Compound; Symmetry; System; Method; Remark; Result; measured
AgPt; P4/mmm; m/n superlattice, m = 3, n = 3; DFT (PBEsol); -; electrical resistivity at 300 K 13.8 μΩ cm; -
K2CdGeSe4; I-42m; -; PBEsol+D3; doubtful; mh* (harmonic average over directions) 0.919 m_0; -
Pt4AgTi4Cu; Pmm2; -; MS-PBEl; -; DOS within ~0.4 eV of EF 0.864 states/eV per atom; -
ordered Zr0.5Ti0.5Fe; P4/mmm; -; DFT (PBEsol); -; "DOS within ~0.2 eV of EF 0.457 states/eV per atom; VRH shear modulus G 74.80 GPa; polycrystalline Young's modulus (Hill) 198.2 GPa; C11 339.9 GPa; C12 101.5 GPa; C13 116.5 GPa"; -
ordered Cs0.5Rb0.5O; Imm2; -; DFT (PBEsol); -; atomic volume 23.6 Å^3/atom; -
hafnium triselenide; P21/m; -1.5% [010] uniaxial strain; r2SCAN+D3(BJ); without LO-TO splitting; highest Γ-point phonon frequency 294 cm-1; unstrained HfSe3 (P21/m): highest zone-centre phonon = 296 cm⁻¹ (298 K, Ag mode, Raman)
NaClF2; P63/mmc; -; GAM; -; heat of formation -1.61 eV/atom; -
Ge2N2O; Cmc21; -; DD-r2SCANH; -; computed direct gap Eg,dir 5.533 eV; -
Li2ScRhO4; P2/m; -; SevenNet-l3i5 (machine-learned potential); -; atomic volume 9.9 Å^3/atom; -
Au6Zn2Cu; P-1; -; PET-MAD-S 1.6 (machine-learned potential); doubtful; "VRH shear modulus G 20.04 GPa; polycrystalline Young's modulus (Hill) 56.83 GPa; highest Gamma-point phonon wavenumber of the calculated cell 171.2 cm-1; Poisson's ratio (Hill) 0.418; longitudinal sound velocity vl (polycrystalline) 3.009 km s⁻¹; shear sound speed (polycrystalline) 1.131 km s⁻¹"; -
Cd4Hg3S6Se; R3m; P = 1 GPa; HISS+SOC; -; computed bandgap 0.94 eV; -
AlNb4; C2/m; -; r2SCAN meta-GGA; -; Al-site bond length averaged over the 14 nearest neighbours 3.030 angstrom; -
Hf3MoC2Si2; P3m1; -; PET-OMat-S (machine-learned potential); -; lowest zone-center optical phonon frequency (negative if imaginary) 70.32 cm-1; -
B3P2N; P3m1; -; HISS; -; "C13 63.67 GPa; C33 585.6 GPa; C44 179.0 GPa; Poisson's ratio (Hill) 0.195; Vickers hardness HV from an empirical formula 25.12 GPa; longitudinal sound velocity vl (polycrystalline) 11.81 km s⁻¹"; -
Cr2Co; Fd-3m; -1.5% biaxial strain in the (111) plane, other dimensions held; r2SCAN+rVV10; -; "strain energy Es 9.591 meV per atom; average in-plane stress (tensile positive) -9.505 GPa"; -
Rb2CaCl2I2; I4/mmm; P = 4.5 GPa; DFT (PBEsol); -; atomic volume 31.1 Å^3/atom; -
Ge5Si2C; P3m1; +1.5% uniaxial strain along [11-20]; r2SCAN meta-GGA; -; lowest zone-center optical phonon frequency (negative if imaginary) 62.81 cm-1; -
ordered Sc0.25In0.25Al0.5N; P2/m; P = 4 GPa; HSE06 hybrid DFT; -; computed direct gap Eg,dir 3.174 eV; -
Ga3As2Sb; Cm; -; r2SCAN meta-GGA; doubtful: the gap is so narrow that the bands may be crossed or inverted; computed direct gap Eg,dir 0.064 eV; -
MgCd3SeTe3; P3m1; -; r2SCAN+rVV10; doubtful: it includes the strain energy of another functional's geometry; heat of formation -0.67 eV/atom; -
RuRh; Pmmn; in the unit cell of RuPt; HISS; -; computed bandgap 0.00 eV; -
cubic cadmium selenide; F-43m; -; r2SCAN meta-GGA; -; "mean κ_lat (T = 300 K) 9.079 W m-1 K-1; average lattice thermal conductivity of the isotopically pure crystal at 300 K 9.401 W m-1 K-1"; CdSe (wurtzite, P63mc): thermal conductivity = 6.2 W/(m K) (single crystal)
Ag2PbGeCl6; R3; -; HSE06 hybrid DFT; -; computed bandgap 4.29 eV; -
SrCoF6; R-3m; under uniaxial strain of +2.25% in the [1-100] direction, other dimensions fixed; r2SCAN meta-GGA; -; lowest zone-center optical phonon frequency (negative if imaginary) -29.73 cm-1; -